Simulation summary

Crystal, Symmetry, Method, Result
Dy2Se3, "Pnma, #62", r²SCAN, ⟨V_Bader⟩(Dy) 16.3 Å3; ⟨V_Bader⟩(Se) 29.8 Å3
CaAu8Zn4, "I4/mmm, #139", r²SCAN, reflectance at 450 nm 73 %; reflectance at 550 nm 78 %; reflectance at 633 nm 79 %; reflectance at 650 nm 79 %
ZrCoRu2C, "P4/mmm, #123", r²SCAN, μ0M 0.21 T; spin polarization of the density of states at the Fermi level -43 %
Ta2FePd9, "P4/mmm, #123", r²SCAN, absolute value of the spin moment μS at the Fe site (SOC included) 3.45 μ_B
Ba2Sc2Bi2As, "I4/mmm, #139", r2SCAN+rVV10, average Bader charge of Ba 1.21 e; average Bader charge of Sc 1.54 e; average Bader charge of Bi -1.77 e; average Bader charge of As -1.94 e
TlPb2NpCl8, "Pmmm, #47", r2SCAN+rVV10, E_f -1.7 eV per atom
calcite-type FeBO3, R-3c, r2SCAN+U, me* (∥ ab) 13 m_0; electron m* (∥ c) 17 m_0
Sc3RhGa2, "P4/mmm, #123", r²SCAN, unscreened Drude plasma frequency ħω_p 3.95 eV; minimum unscreened plasma energy over polarizations 3.59 eV; lowest plasmon energy ħω_pl 14.09 eV; localized surface plasmon resonance quality factor −ε1/ε2 at 633 nm 0.07; opaque-surface solar absorptance α_sol 44 %; VLT (10 nm film) 23 %